First-principles data

the reaction iPr-amd* → CH3CH(CH3)NCCH3* + CH3CH(CH3)N* on Si-terminated CoSi2(111) (iPr-amd: N,N'-diisopropylacetamidinate) was studied in rev-vdW-DF2 (remark: this method missed its lab check), where its ETS − EIS, with the adsorbed reactant as initial state equals 0.92 eV.
the elementary step Al(N(CH₃)₂)3* + RuCl₄* → Al(N(CH₃)₂)3Cl* + RuCl₃* over RuAl(100) with Al termination was studied in r2SCAN+rVV10//rev-vdW-DF2 (remark: this method puts whole depositions too far uphill; a bond is so stretched that an adsorbate may be little more than its pieces), where its reaction energy E_rxn, non-interacting separate adsorbates equals -0.21 eV.
Within r2SCAN+rVV10, a neutral C atom on Si's site in clean Si(001)-2×1, strained by −1.5% in its plane (periodic cell with a 2.29 nm² cross section) is found to have a change in the cell's outward dipole (with C in the top atomic layer, from the slab with C in the ninth atomic layer) of 0.06 e Å, a change in the cell's outward dipole (with C in the second atomic layer, from the slab with C in the ninth atomic layer) of -0.01 e Å, a change in the cell's outward dipole (with C in the third atomic layer (between the dimer rows), from the slab with C in the ninth atomic layer) of -0.02 e Å, a change in the cell's outward dipole (with C in the third atomic layer (under a dimer row), from the slab with C in the ninth atomic layer) of -0.01 e Å, a change in the cell's outward dipole (with C in the fourth atomic layer (between the dimer rows), from the slab with C in the ninth atomic layer) of -0.01 e Å and a change in the cell's outward dipole (with C in the fourth atomic layer (under a dimer row), from the slab with C in the ninth atomic layer) of 0.01 e Å.
Within HSE06 on r2SCAN geometries, an O atom (bonded to 3 In; 2.01 Å from the defect) at interstitial H (charge +1; as a hydroxyl; nearest metals In at 2.4 Å, In at 2.5 Å, In at 2.6 Å, In at 2.8 Å and In at 3.3 Å) in amorphous indium zinc oxide with an atomic In:Zn ratio of 5:1 (remark: such values missed their lab check; a learned potential made the glass) is found to have an oxygen-17 quadrupolar coupling C_Q of -2.28 MHz.